DFT results

With ωB97X-D3(BJ), we obtain for gaseous SeCl(OiPr) (name: chloro(isopropoxo)selenium) a d(Se–Cl) of 2.164 Å, a d(Se–O) of 1.756 Å and a bond angle ∠(Cl–Se–O) of 100 °.